α-cristobalite SiO2(101) slab bearing 4.9 single silanols (≡Si-OH) per square nanometer of surface, band of the antisymmetric deformation of CH3 bonded to N (2 modes per cell) at the reacting site after the step O-HfCl3* + MeNH2 → O-HfCl2(NHMe)* + HCl (earlier: HfCl4 binds at O-H and loses Cl as HCl), 1.6 nm² supercell
functional: PBEsol
remark: not checked against measurements; another conformer than in r2SCAN+rVV10; the product may have lower forms; rough, from few k-points
IR intensity per cell summed over both in-plane directions: 17 km/mol